Simulation summary

According to HISS, ZrTa₂C in No. 65 (biaxially strained by +1% in the (001) plane) (remark: without LO-TO splitting) has a top zone-centre optical mode of 770 1/cm.

According to PET-MAD-S 1.6 (machine-learned potential), HfMoSn in I4/mmm (on the lattice of HfNbSn) (remark: without LO-TO splitting) has a top zone-centre optical mode of 191 1/cm.

According to PET-OMat-S (machine-learned potential), Ge₄As₇N in No. 146 (remark: without LO-TO splitting) has a top zone-centre optical mode of 491 1/cm.

According to CHGNet 0.3.0 (machine-learned potential), ordered InP₀.₅As₀.₂₅Sb₀.₂₅ in No. 156 (4 GPa) (remark: doubtful: it relaxed to a cell whose proportions differ from the given one's by over 8%; without LO-TO splitting) has a top zone-centre optical mode of 308 1/cm.